Simulation summary

compound; symmetry; theory; remark; formation energy [eV/atom]
B35 FeGe; -; PBE; -; -0.1
Heusler VMn2Al; Fm-3m; LDA; doubtful: it includes the strain energy of another functional's geometry; -0.3
ordered Sc0.5In0.25Al0.25N; C2/m, monoclinic; PBE; -; -1.1
HfZrTiN3; Imm2, orthorhombic; PET-MAD-S 1.6 (machine-learned potential); -; -1.9